r²SCAN run on β-gallia, Li-Al pair (Li_Ga–Al_Ga), charge -2, on the Ga site with 6 O at 1.94 to 2.07 Å (remark: such values missed their lab check) finished: initial-state O 1s binding-energy shift from the perfect crystal (one atom 3.2 Å from the defect's centre) = -0.82 eV, initial-state O 1s binding-energy shift from the perfect crystal (one atom 3.4 Å from the defect's centre, the lower in value of 2 sorts there) = -1.65 eV, initial-state O 1s binding-energy shift from the perfect crystal (one atom 3.4 Å from the defect's centre, the higher in value of 2 sorts there) = -0.73 eV, initial-state O 1s binding-energy shift from the perfect crystal (one atom 3.5 Å from the defect's centre) = -1.39 eV
r²SCAN run on α-aluminium oxide, La-La pair (La_Al–La_Al), charge 0 (remark: such values missed their lab check) finished: initial-state O 1s binding-energy shift from the perfect crystal (one atom 3.0 Å from the defect's centre) = -0.67 eV, initial-state O 1s binding-energy shift from the perfect crystal (one atom 3.1 Å from the defect's centre) = -0.54 eV, initial-state O 1s binding-energy shift from the perfect crystal (one atom 3.5 Å from the defect's centre, the lower in value of 2 sorts there) = -0.38 eV, initial-state O 1s binding-energy shift from the perfect crystal (one atom 3.5 Å from the defect's centre, the higher in value of 2 sorts there) = 0.52 eV, initial-state O 1s binding-energy shift from the perfect crystal (one atom 3.7 Å from the defect's centre, the lower in value of 2 sorts there) = -0.45 eV, initial-state O 1s binding-energy shift from the perfect crystal (one atom 3.7 Å from the defect's centre, the higher in value of 2 sorts there) = -0.32 eV
r²SCAN run on baddeleyite-type hafnium dioxide, Co interstitial defect (Co_i), charge -1 (remark: such values missed their lab check) finished: initial-state O 1s binding-energy shift from the perfect crystal (one atom 3.0 Å from the defect's centre) = -0.16 eV, initial-state O 1s binding-energy shift from the perfect crystal (one atom 3.1 Å from the defect's centre) = -0.16 eV